low-density a-InGaZnO4 (ρ = 5.53 g/cm³), O atom (bonded to 1 In and 3 Zn; 2.77 Å from the defect) at an O vacancy (charge 0; the missing O was bonded to 2 Ga and 3 Zn; nearest metals Zn at 1.7 Å, Ga at 1.7 Å, Ga at 2.3 Å, Zn at 2.4 Å and Zn at 2.5 Å) by r2SCAN (remark: such values missed their lab check; a learned potential made the glass) => C_Q(¹⁷O) 1.85 MHz, quadrupolar asymmetry 0.80
the gas-phase dissociative electron attachment e⁻ + ZnEt(SMe) → Zn(SMe)⁻ + C2H5 by B2GP-PLYP-D3(BJ)//ωB97X-D3(BJ) (remark: not checked against measurements) => thermodynamic threshold energy at 0 K 1.14 eV